DFT results

| formula | system | theory | effective coordination number of Sc | mean bond length of Sc [Å] | effective coordination number of Hf | mean bond length of Hf [Å] | effective coordination number of P | mean bond length of P [Å] |
|---|---|---|---|---|---|---|---|---|
| m-phase HfO2 (P21/c) containing scandium at 3.12% and phosphorus at 3.12% of all cations | fully relaxed, single Hf30ScPO64 SQS | r2SCAN+rVV10 | 6.4 | 2.146 | 6.5 | 2.118 | 4.0 | 1.556 |